* Fm-3m K2S(111) on P63/mmc BN(0001): r2SCAN+rVV10 interfacial work of separation 0.224 J m-2, shortest nearest-neighbor distance across the interface 3.10 Å, interface dipole barrier -0.0858 eV
* film of cubic MgS (100) on orthorhombic CsPbBr3 (010): r2SCAN+rVV10 interfacial work of separation 0.440 J m-2, shortest nearest-neighbor distance across the interface 2.79 Å, interface dipole barrier 0.0622 eV
* film of trigonal Ta2C (0001) on hexagonal MoP (0001), coincidence cell 4: r2SCAN+rVV10 interfacial work of separation 6.34 J m-2, shortest nearest-neighbor distance across the interface 2.55 Å, ΔΦ (Ta2C relative to MoP) -0.708 eV
* Fm-3m GeTe(111) on R-3m CsICl2(11-20): r2SCAN+rVV10 interfacial work of separation 0.386 J m-2, shortest nearest-neighbor distance across the interface 2.35 Å, interface dipole barrier 0.230 eV
* InTe [Fm-3m], (100) surface: r2SCAN+rVV10 surface formation energy 0.38 J m-2
* P63/mmc Zr2InN(0001) on Pm-3m KTaO3(100): r2SCAN+rVV10 with HSE06 band edges (remark: this method failed a lab check: a barrier's change between two metals on one substrate) φBn -0.155 eV, φBp 3.59 eV
* Zn on BeTe(001): r2SCAN with HSE06 band edges (remark: this method failed a lab check: a barrier's change between two contacts on one III–V crystal; this method failed a lab check: a barrier's change between two nitrides or other such compounds on Si or Ge) φBn 1.60 eV, φBp 0.812 eV
* film of cubic PbF2 (111) on rhombohedral GeSb2Te4 (0001): r2SCAN+rVV10 interfacial work of separation 0.347 J m-2, shortest nearest-neighbor distance across the interface 3.60 Å, interface dipole barrier 0.0455 eV
* TaNiB [P-62m], (20-21) surface, no spin: r2SCAN surface formation energy 3.10 J m-2
* orthorhombic Sr2Ta2O7 (010)/tetragonal Bi2OS2 (001) interface: r2SCAN+rVV10 with HSE06 band edges valence band offset ΔEv (positive if lower in Bi2OS2) -2.49 eV, conduction band offset ΔEc (positive if lower in Bi2OS2) 0.933 eV
* Ba3Pt electrode on HfO2: r2SCAN (remark: a learned potential made the glass) vacuum WF of the gate electrode with the dielectric removed 2.27 eV
* cubic MgO (100)/tetragonal CuGaS2 (110) interface: r2SCAN+rVV10 with HSE06 band edges valence band offset ΔEv (positive if lower in CuGaS2) -1.48 eV, conduction band offset ΔEc (positive if lower in CuGaS2) 3.03 eV